Calculated properties

Task: estimate the r2SCAN+rVV10 result for Br₂Cl₈Pd₅ (P1̄, no. 2).
Answer: mass per unit volume 4.78 g cm⁻³, decomposition energy ΔE_d (compound minus competing phases) 9 meV atom⁻¹ and atomisation energy per atom 3.02 eV atom⁻¹